When a Ga atom (bonded to 4 O; 3.73 Å from the defect) at an O vacancy holding one H (charge -1; as H on metal; the missing O was bonded to 2 In, 1 Ga and 1 Zn; nearest metals Zn at 1.6 Å, Ga at 2.2 Å, In at 2.4 Å, Ga at 3.1 Å and In at 3.3 Å) in am-InGaZnO4 is calculated with DFT-r2SCAN (remark: not checked against measurements; a learned potential made the glass; metals trap two of the electrons, and in HSE06 such forms are almost never as stable as charge +1; without the cell's charged background, about 0.2 eV higher per unit of positive charge; with the core hole its sign may differ), the Ga 1s XPS binding energy shift (initial-state approximation) referenced to the mean of all Ga sites in the defect-free film is 0.14 eV and the defect-induced initial-state shift in the Ga 1s binding energy of the same atom is 0.04 eV.